Calculated properties

Formula; Symmetry; Case; Theory; Remark; Electron effective mass m* [m0]
Mg3F2Br4; I4/mmm; +1.2% (001) biaxial strain; DFT-PBEsol; -; 0.37
ordered PbZr0.5Hf0.5O3; Pmm2; -; DFT-r2SCAN; -; 0.33
YSc2GaN4; I4/mmm; -; DFT-PBEsol; -; 0.27
CdInAlO4; R3m; uniaxial [0001] strain of +2%; DFT-PBE; doubtful: the differences between the cells may be largely numerical noise or rounding; 0.20